| Crystal | Symmetry | Case | Method | Remark | Result |
|---|---|---|---|---|---|
| Mo4HfSiN2 | P-6m2 | - | HSE12s | - | density of states within about 0.2 eV of the Fermi energy 0.603 states/eV per atom |
| Ni$_{2}$MnHf$_{2}$ | Immm, orthorhombic | - | LDA | - | density of states within about 0.2 eV of the Fermi energy 1.136 states/eV per atom; spin polarization P close to the Fermi level -16.28 %; highest spin magnetic moment among all atomic sites 2.674 Bohr magnetons |
| V$_{2}$Sc$_{2}$SiGe | I4mm, tetragonal | - | GAM | - | density of states within about 0.2 eV of the Fermi energy 1.029 states/eV per atom |
| RhNaCl$_{6}$ | R-3, rhombohedral | - | PBEsol | doubtful: the cells may be in different spin or electronic states, so their differences needn't come from the stated change | density of states within about 0.2 eV of the Fermi energy 0.886 states/eV per atom |
| HfPd2In | P4/mmm | +1.6% biaxial strain in the (001) plane | LDA | - | density of states within about 0.2 eV of the Fermi energy 0.561 states/eV per atom; average electron speed at the Fermi level 3.673 10⁵ m/s; strain energy 5.494 meV/atom; mean in-plane normal stress in the tension-positive convention 3.142 GPa |
| D022 NbAl3 | I4/mmm | +1.5% shear strain between [100] and [001] | rev-vdW-DF2 | - | density of states within about 0.2 eV of the Fermi energy 0.163 states/eV per atom; average electron speed at the Fermi level 2.872 10⁵ m/s; strain energy 1.143 meV/atom; shear component of the stress tensor 1.524 GPa |
| Hf6NiGa2 | P-62m | -1.5% uniaxial strain along [0001], other dimensions held | PBEsol | - | density of states within about 0.2 eV of the Fermi energy 1.004 states/eV per atom; σ (uniaxial, tension positive) -3.258 GPa |
| Zr$_{4}$Mg$_{5}$ | I4/mmm, tetragonal | +2% biaxial strain in the (110) plane | TASK | - | density of states within about 0.2 eV of the Fermi energy 0.526 states/eV per atom |